dissociation of adsorbed Al(N(CH3)2)Cl2 into adsorbed Al(N(CH3)2)Cl and Cl on Al/Sc-terminated Al3Sc(111)
functional: rev-vdW-DF2
r(Al···Cl) of the scissile bond in the transition structure: 2.74 Å
magnitude of the TS imaginary frequency with the slab atoms held fixed: 60 cm⁻¹
net Bader charge on the adsorbate in the activated complex: -0.96 e
ZPVE correction to the forward barrier height: -0.04 eV

α-Al2O3, Ga(Al)–N(O) complex, charge -1, atom: Ga with 1 N at 1.83 Å and 5 O at 1.92 to 2.13 Å, part of the defect
functional: HSE06 ΔSCF on r²SCAN geometries
remark: such values missed their lab check, which had only other elements
Ga 2p core-level binding energy shift relative to substitutional Ga on the Al site in charge state 0: -1.06 eV

a-HfO2 slab with 6.7 surface OH per nm², reaction O-[C3H9Si]* + Hf(NMe2)4 → O-Hf(NMe2)3* + [C3H9Si]NMe2 (Hf(NMe2)4 = tetrakis(dimethylamido)hafnium) at a full inhibitor layer of chlorotrimethylsilane (bound by SiMe3Cl + H* → SiC3H9* + HCl; 2.5 per nm²), 1.19 nm² surface unit cell
functional: HSE06-D3(BJ)//r²SCAN+rVV10
remark: not checked against measurements; one patch of a glass that a learned potential made; other bonds change too
reaction energy from the separated reactants to the adsorbed products: -0.29 eV
reaction energy between isolated reactants and isolated products: -0.20 eV

bare C54-TiSi2(001), reaction C4H10O3P* → C4H10O2P* + O* at a full inhibitor layer of butylphosphonic acid (bound by BuPO3H2 → PC4H10O3* + H*; 3.8 per nm²), 1.57 nm² cell
functional: RPBE//r²SCAN+rVV10
remark: r2SCAN+rVV10 missed its lab check on layers' densities and losses; the products may lie far above their lowest places; the slab has a lower form
reaction energy ΔE, products in the adsorbed state: 0.30 eV

reaction Ni(CH3CH(CH2)CH3)(tmeda)Cl* + H* → Ni(tmeda)Cl* + CH3CH(CH3)CH3* on Al/Ni-terminated NiAl(110), tmeda: tetramethylethylenediamine
functional: harmonic transition-state theory on optB88-vdW//rev-vdW-DF2
remark: the same calculation in rev-vdW-DF2 missed its lab check on barriers; further bonds break past the saddle
log10 of the forward rate constant in s⁻¹ at 200 °C, per site at unit coverages: 5.1
log10 of the forward rate constant in s⁻¹ at 300 °C, per site at unit coverages: 6.6
log10 of the forward rate constant in s⁻¹ at 400 °C, per site at unit coverages: 7.6
log₁₀(k_−1/s⁻¹), reverse step, per site with θ = 1 for each reacting adsorbate, T = 300 °C: -7.4

Sn-doped monoclinic HfO2 (P21/c) with 6.25% of cation sites substituted, polar-phase (111) in-plane lattice, ε∥ = 0%, this phase in its lowest-energy epitaxial orientation, single quasirandom Hf30Sn2O64 supercell
functional: r2SCAN
remark: not checked against measurements
pseudocubic short-axis length: 5.055 Å
intermediate edge length of the pseudocubic cell: 5.174 Å
max(apc, bpc, cpc): 5.412 Å

amorphous Si3N4 with surface densities of 4.3 NH2 and 4.3 NH per nm², reaction WF6 → WF5* + F* at a full inhibitor layer of acetic acid (bound by AcOH + NH2* → C2H3O2* + NH3; 4.3 per nm²), less one molecule per cell,, 1.16 nm² surface unit cell
functional: HSE06-D3(BJ)//r²SCAN+rVV10
remark: not checked against measurements; its edge-sharing tetrahedra may be unusually reactive; one patch of a glass that a learned potential made; the slab has a lower form
ETS relative to the separated reactants: -0.11 eV
activation barrier relative to the adsorbed state: 0.59 eV
transition-state energy difference between the inhibited and uninhibited surfaces (inhibited − uninhibited, each at its best site): 0.39 eV
reaction energy from the separated reactants to the adsorbed products: -1.02 eV

thermal-mode ALD of MoSi2, step 1 MoF6, step 2 Si3H8, on the Si-terminated tetragonal MoSi2(112) growth surface, doses: 10 Pa for 2 s then 100 Pa for 10 s, with 5 s purges
functional: a mean-field microkinetic model on rev-vdW-DF2 (worse than guessing on published processes)
remark: this model missed its lab check; some by-products' volatility is assumed; saturation is unsure, as dense layers rebuild the surface; no growth of MoSi2; that may be false, as this functional puts deposition too far uphill; not yet steady
net GPC (Mo, 100 °C): 0.00 atoms/nm²
net GPC (Si, 100 °C): -0.042 atoms/nm²

bare Rh(111), N atom (bonded to 2 C and Ta, and to Rh of the surface; one of 3 alike) of intact adsorbed Ta(NMe2)5, coverage 1.01 per nm²
functional: r²SCAN+rVV10
remark: at best metastable, as a reacted form is lower
shortest N–C bond: 1.47 Å
longest N-C bond distance: 1.48 Å
d(N–Ta): 2.28 Å
r(N_ads–Rh_surf): 2.17 Å
z − z(top heavy atom of the adsorbate-free surface): 2.4 Å

cubic W [Im-3m], 1/2[1-11](110) slip
functional: LDA on r²SCAN geometries
remark: not checked against measurements
unstable SFE with out-of-plane relaxation only: 1814 mJ/m²

amorphous indium gallium zinc oxide with an atomic ratio of In:Ga:Zn = 1:1:4, Zn atom (bonded to 4 O at 1.89 to 2.13 Å), undefected host, quenched structure no. 1
functional: r2SCAN
remark: such values missed their lab check; a learned potential made the glass; the sign means little, as η is near 1
⁶⁷Zn NQCC (C_Q): -23.8 MHz
EFG asymmetry parameter η: 0.94

the Al vacancy on Al-terminated D513 Cu2Al3(0001), top atoms shifted to the lowest form found in the cut's own cell
functional: PBEsol + transition-state theory with r²SCAN vibrations
remark: the same calculation in r2SCAN missed its lab check on pure metals' adatoms; this form of the face wouldn't be stable in equilibrium
decimal logarithm of the defect diffusivity in cm²/s at 300 °C: -6.9
log10 of the surface-layer thickness–diffusivity product for mass transport (δD, cm^3 s^-1), 100 °C, at exact stoichiometry: -32.4
log10 of the surface-layer thickness–diffusivity product for mass transport (δD, cm^3 s^-1), 300 °C, at exact stoichiometry: -24.1
log10 of the surface-layer thickness–diffusivity product for mass transport (δD, cm^3 s^-1), 400 °C, at exact stoichiometry: -21.8

gas-phase reaction Al(dmap)(CH3)2 → Al(CH3N(CH2)CH2CH(CH3)O)(CH3) + CH4, dmap: 1-dimethylamino-2-propoxide
functional: transition-state theory on ωB97M(2)//PBE0-D3(BJ) with Lindemann falloff
remark: the same calculation in ωB97M-V missed its lab check on main-group rates
log10 of the pressure-dependent rate constant in s⁻¹ at 300 °C and 100 Pa of N2: -10.1

a Ga dangling bond (backed by three N) near the interface of SiO2 on the polar faces of GaN, 0.7 Å into the GaN from interface 1, the Ga face, (0001), of GaN against SiO2, total charge 0, reaction: Ga-H + H2O → Ga-OH + H2
functional: RPBE + transition-state theory with a kT/h prefactor
remark: one path at one site in one model; an end point may not be fully relaxed; more than one step, with one saddle converged; not checked against measurements
log10 of the forward rate constant (s⁻¹) from the ZPE-corrected barrier at 125 °C: -20.5
log10 of the forward rate constant (s⁻¹) from the ZPE-corrected barrier at 400 °C: -6.6

polar orthorhombic (Pca21) HfO2 with Ce on 12.5% of the cation sites, stress-free, one quasi-random Hf28Ce4O64 cell
functional: HSE06
remark: not checked against measurements
one third of the trace of the optical dielectric tensor: 4.57

Si, Ir(i) defect, spin magnetic moments of 1 and 0 μB in charge states 0 and -1, respectively
functional: r2SCAN
remark: such values missed their lab check
PL band width W(0 K) for electron capture by the 0 state: 0.09 eV